- a-In-Zn-O (cation ratio In:Zn = 1:1), Zn atom (bonded to 4 O; to 5 O without the defect; 2.64 Å from the defect) at an O vacancy (charge 0; the missing O was bonded to 1 In and 3 Zn; nearest metals In at 1.7 Å, Zn at 1.7 Å, Zn at 1.7 Å, Zn at 2.6 Å and Zn at 3.3 Å): LAK on r2SCAN geometries (remark: such values missed their lab check; a learned potential made the glass) ⁶⁷Zn quadrupole coupling constant (C_Q) 22.5 MHz
- a-InGaZnO$_{4}$, Zn atom (bonded to 5 O; 3.22 Å from the defect) at interstitial H (charge -1; as H on metal; nearest metals In at 2.1 Å, In at 2.1 Å, Zn at 2.7 Å, Ga at 2.7 Å and In at 2.7 Å): DFT (r2SCAN) (remark: such values missed their lab check; a learned potential made the glass; usually not the lowest form at this charge) ⁶⁷Zn quadrupole coupling constant (C_Q) 16.6 MHz, quadrupolar asymmetry parameter η$_{Q}$ 0.33
- amorphous In-Ga-Zn oxide (In:Ga:Zn = 1:3:6), Zn atom (bonded to 4 O at 1.94 to 2.02 Å) (the higher in coupling of 2 such), defect-free, quenched sample 3: r2SCAN with semicore states (remark: such values missed their lab check; a learned potential made the glass) ⁶⁷Zn quadrupole coupling constant (C_Q) -16.2 MHz
- amorphous In-Ga-Zn oxide (In:Ga:Zn = 4:2:3), Zn atom (bonded to 4 O; 2.54 Å from the defect) at interstitial H (charge -1; as a hydroxyl; nearest metals Zn at 2.5 Å, In at 2.7 Å, In at 2.7 Å, In at 2.9 Å and Ga at 3.1 Å): DFT (r2SCAN) (remark: such values missed their lab check; a learned potential made the glass; it may ionize in a larger cell; metals trap two of the electrons, and in HSE06 such forms are almost never as stable as charge +1) ⁶⁷Zn quadrupole coupling constant (C_Q) -20.9 MHz, quadrupolar asymmetry parameter η$_{Q}$ 0.58
- a-In-Zn-O (cation ratio In:Zn = 1:3), Zn atom (bonded to 4 O at 1.96 to 2.01 Å), defect-free, quenched sample 3: r2SCAN with semicore states (remark: such values missed their lab check; a learned potential made the glass) ⁶⁷Zn quadrupole coupling constant (C_Q) 9.3 MHz
- amorphous multicomponent oxide with In, Ga and Zn cations in a mole ratio of 5:1:6, Zn atom (bonded to 5 O at 1.95 to 2.29 Å), defect-free, quenched sample 3: HSE06 on r2SCAN geometries (remark: such values missed their lab check; a learned potential made the glass) ⁶⁷Zn quadrupole coupling constant (C_Q) 21.1 MHz
- amorphous multicomponent oxide with In, Ga and Zn cations in a mole ratio of 3:1:2, Zn atom (bonded to 4 O; 3.33 Å from the defect) at an O vacancy (charge +2; the missing O was bonded to 2 In and 1 Zn; nearest metals Zn at 2.0 Å, In at 2.3 Å, In at 2.6 Å, Ga at 3.2 Å and Zn at 3.3 Å): HSE06 on r2SCAN geometries (remark: such values missed their lab check; a learned potential made the glass) ⁶⁷Zn quadrupole coupling constant (C_Q) 25.3 MHz
- amorphous In-Zn oxide (In:Zn = 1:2), Zn atom (bonded to 5 O; 3.34 Å from the defect) at an O vacancy holding one H (charge -1; as H on metal; the missing O was bonded to 2 In and 2 Zn; nearest metals Zn at 1.9 Å, Zn at 2.0 Å, In at 2.2 Å, In at 2.4 Å and Zn at 3.3 Å): DFT (r2SCAN) (remark: such values missed their lab check; a learned potential made the glass; it may ionize in a larger cell; metals trap two of the electrons, and in HSE06 such forms are almost never as stable as charge +1; the sign means little, as η is near 1) ⁶⁷Zn quadrupole coupling constant (C_Q) 17.8 MHz, quadrupolar asymmetry parameter η$_{Q}$ 0.91